Simulation summary

compound & space group & theory & magnetocrystalline anisotropy constant [MJ/m³] & E$_{MCA}$ [meV per magnetic atom] \\
\hline
orthorhombic Rb$_2$NiMnS$_4$ & Fddd, orthorhombic & r2SCAN+SOC & 0.067 & 0.043 \\
trigonal NaZnVF$_6$ & P-31c, trigonal & r2SCAN+SOC & -0.18 & -0.13 \\
tetragonal Zr$_6$CoCu & I4/mmm, tetragonal & r2SCAN+SOC & -0.049 & -0.049 \\
tetragonal vanadium diphosphide (VP$_2$) & I4/mcm, tetragonal & r2SCAN+SOC & 0.018 & 0.0047 \\